DFT results

Compound & Symmetry & Case & Functional & Result & measured \\
\hline
K4TiSiAs4 & I222 & gap: HSE06, wavelength: 589, thickness: 500 & an independent-particle absorption spectrum (r2SCAN, shifted to HSE06's gap) & computed absorption onset relative to the band gap 0.41 eV; index of refraction at 589 nm 3.08; birefringence at 589 nm 1.386 & - \\
Al15Ti8IrO40 & P1 & gap: HSE06, wavelength: 589, thickness: 500 & an independent-particle absorption spectrum (r2SCAN, shifted to HSE06's gap) & computed absorption onset relative to the band gap 0.10 eV; index of refraction at 589 nm 2.03; birefringence at 589 nm 0.149 & - \\
diopside (CaMgSi2O6) & C2/c & gap: HSE06, wavelength: 589, thickness: 500 & an independent-particle absorption spectrum (r2SCAN+rVV10, shifted to HSE06's gap) & computed absorption onset relative to the band gap 0.12 eV; index of refraction at 589 nm 1.68; birefringence at 589 nm 0.031 & refractive index = 1.67 (diopside, at 589 nm, single listed index), size of the birefringence = 0.029 (diopside, at 589 nm) \\
CuAlF6 & R-3 & gap: HSE06, wavelength: 589, thickness: 500 & an independent-particle absorption spectrum (r2SCAN+rVV10, shifted to HSE06's gap) & computed absorption onset relative to the band gap 0.06 eV; index of refraction at 589 nm 1.72; birefringence at 589 nm 0.027 & - \\
RuOsSi$_{4}$ & Cmce, No. 64 & gap: HSE06, wavelength: 589, thickness: 500 & an independent-particle absorption spectrum (r2SCAN, shifted to HSE06's gap) & computed absorption onset relative to the band gap 0.74 eV; index of refraction at 589 nm 5.00; birefringence at 589 nm 0.159 & - \\
Li$_{2}$Ni$_{23}$O$_{24}$ & P2/m, No. 10 & gap: HSE06, wavelength: 589, thickness: 500 & an independent-particle absorption spectrum (r2SCAN+U, shifted to HSE06's gap) & computed absorption onset relative to the band gap 0.47 eV; index of refraction at 589 nm 2.22; birefringence at 589 nm 0.013 & - \\
Ba3Si4Se & Pnma & gap: HSE06, wavelength: 589, thickness: 500 & an independent-particle absorption spectrum (r2SCAN, shifted to HSE06's gap) & computed absorption onset relative to the band gap 0.12 eV; index of refraction at 589 nm 4.02; birefringence at 589 nm 0.811 & - \\
ScIn$_{7}$O$_{12}$ & R-3, No. 148 & gap: HSE06, wavelength: 589, thickness: 500 & an independent-particle absorption spectrum (r2SCAN, shifted to HSE06's gap) & computed absorption onset relative to the band gap 0.35 eV; index of refraction at 589 nm 2.07; birefringence at 589 nm 0.049 & - \\
KCu$_{3}$WS$_{4}$ & P2$_{1}$, No. 4 & gap: HSE06, wavelength: 589, thickness: 500 & an independent-particle absorption spectrum (r2SCAN, shifted to HSE06's gap) & computed absorption onset relative to the band gap 0.96 eV; index of refraction at 589 nm 2.66; birefringence at 589 nm 0.551 & - \\
CsKIn$_{2}$F$_{6}$ & Pc, No. 7 & gap: HSE06, wavelength: 589, thickness: 500 & an independent-particle absorption spectrum (r2SCAN+rVV10, shifted to HSE06's gap) & computed absorption onset relative to the band gap 0.17 eV; index of refraction at 589 nm 1.66; birefringence at 589 nm 0.016 & - \\
K$_{2}$TaNbO$_{6}$ & P4mm, No. 99 & gap: HSE06, wavelength: 589, thickness: 500 & an independent-particle absorption spectrum (r2SCAN, shifted to HSE06's gap) & computed absorption onset relative to the band gap 0.88 eV; index of refraction at 589 nm 2.20; birefringence at 589 nm 0.085 & KTa0.5Nb0.5O3 (alloy): refractive index = 2.275 (film, at 488 nm) \\
Y$_{2}$ThSiON$_{4}$ & I4/mcm, No. 140 & gap: HSE06, wavelength: 589, thickness: 500 & an independent-particle absorption spectrum (r2SCAN, shifted to HSE06's gap) & computed absorption onset relative to the band gap 0.45 eV; index of refraction at 589 nm 2.61; birefringence at 589 nm 0.011 & - \\
Al$_{2}$Ge$_{5}$O$_{13}$ & C2/c, No. 15 & gap: G0W0, wavelength: 589, thickness: 500 & an independent-particle absorption spectrum (r2SCAN+rVV10, shifted to G0W0's gap) & computed absorption onset relative to the band gap 0.07 eV; index of refraction at 589 nm 1.85; birefringence at 589 nm 0.044 & - \\
Fe$_{2}$TiSi & Fm-3m, No. 225 & gap: G0W0, wavelength: 589, thickness: 500 & an independent-particle absorption spectrum (r2SCAN, shifted to G0W0's gap) & computed absorption onset relative to the band gap 0.06 eV; index of refraction at 589 nm 5.93; birefringence at 589 nm 0.000 & - \\
Y$_{23}$AgAl$_{8}$O$_{48}$ & P1, No. 1 & gap: HSE06, wavelength: 589, thickness: 500 & an independent-particle absorption spectrum (r2SCAN, shifted to HSE06's gap) & computed absorption onset relative to the band gap 0.03 eV; index of refraction at 589 nm 2.08; birefringence at 589 nm 0.226 & - \\
LaYO$_{3}$ (lanthanum yttrium oxide) & R-3, No. 148 & gap: HSE06, wavelength: 589, thickness: 500 & an independent-particle absorption spectrum (r2SCAN, shifted to HSE06's gap) & computed absorption onset relative to the band gap 0.08 eV; index of refraction at 589 nm 1.96; birefringence at 589 nm 0.000 & - \\
LiSrCaMg$_{2}$AlN$_{4}$ & P2/m, No. 10 & gap: HSE06, wavelength: 589, thickness: 500 & an independent-particle absorption spectrum (r2SCAN, shifted to HSE06's gap) & computed absorption onset relative to the band gap 0.20 eV; index of refraction at 589 nm 2.26; birefringence at 589 nm 0.081 & - \\
Se16O31 & P1 & gap: HSE06, wavelength: 589, thickness: 500 & an independent-particle absorption spectrum (r2SCAN+rVV10, shifted to HSE06's gap) & computed absorption onset relative to the band gap 0.01 eV; index of refraction at 589 nm 1.95; birefringence at 589 nm 0.289 & - \\
PbCu$_{12}$Zn$_{6}$Ge$_{5}$S$_{24}$ & C2, No. 5 & gap: own, wavelength: 589, thickness: 500 & r²SCAN & computed absorption onset relative to the band gap 0.06 eV; computed Kane parameter E$_{p}$ for the transition across the lowest direct bandgap 0.51 eV; index of refraction at 589 nm 2.98; birefringence at 589 nm 0.072 & - \\
Ba$_{7}$SrPb$_{6}$Ti$_{2}$O$_{24}$ & R32, No. 155 & gap: HSE06, wavelength: 589, thickness: 500 & an independent-particle absorption spectrum (r2SCAN, shifted to HSE06's gap) & computed absorption onset relative to the band gap 0.37 eV; index of refraction at 589 nm 2.52; birefringence at 589 nm 0.016 & - \\
La16Ni7VO24F16 & P-1 & gap: own, wavelength: 589, thickness: 500 & r2SCAN+U & computed absorption onset relative to the band gap 1.95 eV; computed Kane parameter E$_{p}$ for the transition across the lowest direct bandgap 0.00 eV; index of refraction at 589 nm 2.07; birefringence at 589 nm 0.054 & - \\
Gd$_{8}$Si$_{4}$O$_{19}$ & P1, No. 1 & gap: HSE06, wavelength: 589, thickness: 500 & an independent-particle absorption spectrum (r2SCAN, shifted to HSE06's gap) & computed absorption onset relative to the band gap 0.01 eV; index of refraction at 589 nm 1.93; birefringence at 589 nm 0.040 & - \\
Al2Si2B2O5N2(PO4)(OH) & P1 & gap: HSE06, wavelength: 589, thickness: 500 & an independent-particle absorption spectrum (r2SCAN, shifted to HSE06's gap) & computed absorption onset relative to the band gap 1.15 eV; index of refraction at 589 nm 1.61; birefringence at 589 nm 0.090 & - \\